Computed values

OFR2 run on FeCl2F6 in R-3 finished: calculated band gap Eg = 0.00 eV
DFT (r2SCAN) run on FePt6Ni in #123, +2% biaxial strain in the (001) plane finished: calculated band gap Eg = 0.00 eV
evGW0@r2SCAN run on CsGaCdCl6 in P312 finished: calculated band gap Eg = 6.86 eV
r2SCAN+D3(BJ) run on TiSeS4 in #10, -1.2% biaxial strain in the (100) plane finished: calculated band gap Eg = 0.68 eV